r²SCAN gives Nb2Ga5 (P4/mbm) a Drude plasma energy ħΩ_p of 3.14 eV, a Fermi-surface rms average of vF of 4.22 ×10⁵ m/s, a ρλ of 22.1 ×10⁻¹⁶ Ω m², a minimum plasma frequency of 2.97 eV, a maximum plasma frequency of 3.46 eV and a ρ0λ along the best axis of 20.5 ×10⁻¹⁶ Ω m².

r²SCAN gives IrCo₂Fe₃ (#65) an iron 3d occupation number per atom of 6.6, a Fe 3d-band center vs. EF (occupied states) of -3.78 eV, a cobalt 3d occupation number per atom of 7.8, a Co 3d-band center vs. EF (occupied states) of -3.06 eV, an iridium 5d occupation number per atom of 8.2 and an Ir 5d-band center vs. EF (occupied states) of -3.66 eV.

r2SCAN+U gives Ce2Br2Cl3 (C2/m) a chlorine 3p occupation number per atom of 5.4 and an occupied Cl 3p band centre relative to the VBM of -5.51 eV.

r²SCAN gives GaZnNaF₆ (#163) a conduction-band effective mass parallel to the ab plane of 0.54 m0 and a conduction-band effective mass along c of 0.65 m0.

HSE06 predicts that Sn₂Zr₃S₈ (#12) has a calculated bandgap of 1.03 eV.

r²SCAN gives PtMnCdO₆ (#163) a total magnetic moment per atom of 0.11 μ_B/atom.

r²SCAN predicts that FeNaN (#14) has a volume of 14.1 Å^3/atom.

r²SCAN gives Fe₂Sb₃Te (#6) a density of states at the Fermi level with spin-orbit coupling of 0.30 per eV per atom.

r²SCAN gives W₂VB₄ (#71) an imaginary part of the interband dielectric function at 0.5 eV of 107, an imaginary part of the interband dielectric function at 0.75 eV of 96, an imaginary part of the interband dielectric function at 1 eV of 56, an imaginary part of the interband dielectric function at 1.25 eV of 42, an imaginary part of the interband dielectric function at 1.5 eV of 31 and an imaginary part of the interband dielectric function at 2 eV of 19.

r²SCAN gives InSiP₃ (#62) a calculated Eg^dir of 0.65 eV.

r²SCAN predicts that antimony-121 Mössbauer spectra of CrIn₂SbO₈ (#65) has a δ(Sb) relative to InSb of 7.79 mm/s, a Sb quadrupole interaction eQV_zz of -5.49 mm/s, a principal component of the electric field gradient at the antimony site of 12.5 ×10²¹ V/m² and an electric field gradient asymmetry η at the antimony nucleus of 0.85.

Experimentally, KSb (P21/c) has a density of 3.571 g/cm³ (LiAs type, single crystal, X-ray density, X-ray diffraction). r2SCAN+rVV10 gives KSb (#14) a shear modulus G of 8.1 GPa, a Young's modulus (Y) of 21.0 GPa, a Poisson's ratio σ of 0.30, a ρ_calc of 3.56 g/cm³, a bulk modulus of elasticity of 17.8 GPa and a universal anisotropic index of 1.4.

HSE06 gives SnBaTe₂F (#129) a calculated SOC-corrected band gap of 0.00 eV.

r²SCAN gives Y2GeO5 (Pnma) an yttrium 4d occupation number per atom of 1.1, an occupied Y 4d band centre relative to the VBM of -2.42 eV, a germanium 4s occupation number per atom of 0.6, an occupied Ge 4s band centre relative to the VBM of -7.04 eV, a germanium 4p occupation number per atom of 1.0 and an occupied Ge 4p band centre relative to the VBM of -4.09 eV.

r²SCAN gives YRuAl3 (Pm-3m) a ħω_p (intraband, unscreened) of 3.76 eV, a lowest plasmon energy of 16.77 eV, an opaque-surface solar absorptance α_sol of 50 %, a visible light transmittance of a 10 nm film of 25 % and an interband ε2 averaged over 800–2500 nm of 15.

r²SCAN gives Ni2AuGe4 (R-3m) a closest Ni–Ge contact distance of 2.39 Å and a closest Ni–Au contact distance of 2.59 Å.